Computed values

RP-structured Ba4Ti3O10, (001) growth plane, 0% equibiaxial in-plane strain, Fmm2
functional: DFT (PBEsol)
remark: not checked against measurements
lowest zone-center optical phonon (34-atom cell, no LO-TO splitting): 62 cm-1
highest zone-center optical phonon (34-atom cell, no LO-TO splitting): 755 cm-1

gaseous PH2(NiPr2), name: (diisopropylamino)phosphine
functional: binary-encounter-Bethe (BEB) theory on Hartree-Fock orbitals with an ωB97M-V threshold
remark: not checked against measurements
electron-impact ionization rate coefficient (Maxwellian electrons, kT = 2 eV): 6.5e-16 m³/s
electron-impact ionization rate coefficient (Maxwellian electrons, kT = 3 eV): 4.6e-15 m³/s
electron-impact ionization rate coefficient (Maxwellian electrons, kT = 5 eV): 2.9e-14 m³/s
electron-impact ionization rate coefficient (Maxwellian electrons, kT = 10 eV): 1.5e-13 m³/s

InP, beryllium-sulfur pair (Be(In)–S(P)), charge 0, C3v symmetry, local vibrational mode: the 2nd highest of 6
functional: PBEsol at r²SCAN's lattice
remark: may lie within the host's longitudinal optical band
harmonic wavenumber (64-site cell, one k-point): 363 cm-1

amorphous Ga-Zn mixed oxide with a molar Ga-to-Zn ratio of 2:1, Zn atom (bonded to 4 O; 3.79 Å from the defect) at an O vacancy (charge +2; the missing O was bonded to 2 Ga and 1 Zn; nearest metals Ga at 1.9 Å, Ga at 2.0 Å, Zn at 2.0 Å, Zn at 3.2 Å and Ga at 3.3 Å)
functional: r2SCAN meta-GGA
remark: such values missed their lab check; a learned potential made the glass; includes a lasting rearrangement of the glass
quadrupole coupling C_Q of ⁶⁷Zn: -17.5 MHz
field-gradient asymmetry η: 0.84

CuAu-I ordered InGaAs2, antimony incorporated on the gallium sublattice, M_tot = 0 μ_B at q = +2, M_tot = 1 μ_B at q = +1
functional: HSE06 hybrid DFT
remark: such energies were too low in their lab check
vertical photoionization energy (electron release from charge +1): 0.30 eV
vertical emission energy if radiative (hole capture at charge +1): 0.33 eV

Ti(N(CH3)2)2Cl2 adsorbed on Si-terminated C49-TiSi2(021) (axes a < c < b)
functional: rev-vdW-DF2
remark: this method missed its lab check; some starts fell apart, so it may be short-lived
adsorption energy (negative if bound): -1.69 eV
formation energy (against Ti(s), CH4(g), NH3(g), HCl(g) and H2(g)): -1.65 eV

additional molybdenum atom in the amorphous Y2O3 matrix, q = +3 e, Fermi level in mid-gap, arithmetic mean over the global-minimum sites of the cells
functional: PBEsol on r²SCAN geometries
remark: not checked against measurements; a learned potential made the glass; the glass settled further in some cells
solution energy (against bulk Mo): 1.20 eV
solution energy (against a free Mo atom): -5.91 eV

Zn2SnO4 (P4122) with Cl at 1.5×10²¹ cm⁻³ on 3.12% of O sites, neutral periodic dopants (3 Zn, 1 Sn neighbours), undoped r2SCAN lattice, 1 site symmetry, no spin-orbit
functional: TASK on r²SCAN geometries
remark: the same calculation in HSE06 missed its lab check
rise of the absorption edge (undoped host with as many electrons in rigid bands): 1.284 eV
optical effective mass (undoped host with as many electrons in rigid bands): 0.487 m_e
unscreened plasma energy (undoped host with as many electrons in rigid bands): 2.09 eV